Simulation summary

According to DFT-PBEsol, TiZr₂HfN₄ in Cmme has a heat of formation of -1.90 eV/atom.